Computed values

HISS gives H interstitial near the amorphous Hf0.5Zr0.5O2/amorphous SiO2 interface (amorphous Hf0.5Zr0.5O2 layer, 4.5 Å away from interface 1, bonded to 1 oxygen when the charge is +2, and to 1 hafnium and 1 zirconium when it is -2) (remark: one site in one model; shallow levels aren't counted; its depth differs with its charge) a most stable defect charge state with the Fermi energy at the amorphous Hf0.5Zr0.5O2 valence-band edge of 2 e and a most stable charge state when E_F lies at the CBM of a-Hf0.5Zr0.5O2 of -2 e.